DFT results

compound  case  method  remark  result
non-crystalline In–Ga–Zn oxide with [In]:[Ga]:[Zn] = 2:1:2  O atom (bonded to 2 In and 1 Zn; 3.76 Å from the defect) at two interstitial H from a split H2 (charge 0; as one H on metal and a hydroxyl; the metals nearest to either H are In at 1.9 Å, Zn at 2.4 Å, Zn at 2.4 Å, Zn at 2.5 Å and Zn at 2.5 Å)  r²SCAN  such values missed their lab check; a learned potential made the glass  ¹⁷O QCC (C_Q) 4.95 MHz; asymmetry parameter of the nuclear quadrupole interaction 0.48
unmodified gold (111)  ordered monolayer of the phosphonic acid C6H7O3P (R-PO(OH)2 → RPO3* + H2, R = phenyl), 3.43 molecules per nm², 1 per cell  rev-vdW-DF2  without the herringbone reconstruction  mean molecule–substrate bond count 3 per molecule; average O–Au bond length (molecule–surface) 2.16 angstrom
hydroxylated bixbyite Y2O3(111), with 3.1 bridging OH per nm²  reaction O-H* + Y(MeCp)3 → O-Y(MeCp)2* + MeCpH (first ligand exchange), 1.94 nm² cell  r²SCAN+rVV10  this method missed its lab check on barriers; a higher saddle may lie on the way; the path ends above the lowest product, and the step's own rise may be far lower  overall activation energy, largest rise from any state to a later one, with desorption included 1.49 eV
reactant complex of the gas-phase protolysis Ni(tmeda)ClF + HF → Ni(tmeda)F2 + HCl  triplet; tmeda: tetramethylethylenediamine  ωB97X-D3(BJ)  -  interatomic distance R(Ni-Cl) for the bond cleaved during the reaction 2.20 angstrom; Ni-Cl Mayer bond order (bond broken by the reaction) 0.88; interatomic distance R(H-F) for the bond cleaved during the reaction 0.99 angstrom; H-F Mayer bond order (bond broken by the reaction) 0.80; r(Ni–F) for the bond made in the reaction 3.72 angstrom; Mayer bond order for the nickel–fluorine bond established in the course of the reaction 0.00